Calculated properties

When ordered In0.5Ga0.5As (Cm) ((001) plane strained biaxially by -0.75%) is calculated with r2SCAN, the longest distance from In to its first shell of neighbours is 2.650 Å and the strain normal to the (001) plane is 0.577 %.

When Lu8Si5C (I-4) (keeping the Sc8Si5C lattice) is calculated with PET-OMat-S (machine-learned potential) (remark: without LO-TO splitting), the top optical phonon is 434 cm-1.